Computed values

compound; space group; case; method; result
monoclinic Pb2Cd4Se3Te3; No. 8; pressurized to 4.5 GPa; r2SCAN; electron band mass 0.31 m_0
In4AlAs3Sb2; Imm2; -; HSE06; calculated band-gap energy 0.43 eV
rhombohedral MgPb3Se2Te2; No. 160; (10-10) biaxial strain, ε = -1%; PBEsol; electron band mass 0.19 m_0
triclinic C8H7BrO2; No. 2; (001) in-plane biaxial strain of +2%, no out-of-plane cell relaxation; HSE06+D3(BJ); calculated band-gap energy 3.46 eV